First-principles data

| crystal | space group | theory | result |
|---|---|---|---|
| Sc2VO4 | P-1 | r²SCAN | net spin moment 0.00 Bohr magnetons per atom |
| Al4Zn2Au3Pd3 | Immm, No. 71 | r²SCAN | V/N 14.9 A^3/atom |
| ordered Mg0.2Cd0.2Zn0.6O | Pna21, No. 33 | HSE | V/N 12.7 A^3/atom |
| In2AgRbO4 | P-3m1, No. 164 | r²SCAN | ΔHf -1.49 eV/atom |
| Sr6RhCu5As6 | P-62m | HSE | computed energy gap 0.00 eV |
| AlGa2Fe6 | C2/m, No. 12 | r²SCAN | shear modulus G 57 GPa; elastic modulus (E) 153 GPa |
| Mg2OS | Pmmn, No. 59 | r²SCAN | crystallographic density Dx 2.90 g/cc; energy above the convex hull of competing phases 68 meV per atom; cohesive energy Ec 4.56 eV/atom |
| BaB4 | I4/mmm | r²SCAN+rVV10 | shear modulus G 66 GPa; elastic modulus (E) 155 GPa |